## Sr₄SbTe₂Cl (space group I4/mmm, No. 139), (100) surface, film 9.8 angstroms in thickness
DFT-HSE06 results
calculated energy band gap: 1.8 eV

## ordered Ga₀.₄Al₀.₆ (space group R3̄m, No. 166)
PBEsol+D3(BJ) results
remark: doubtful: it includes the strain energy of another functional's geometry
ΔEf: 0.0 eV atom⁻¹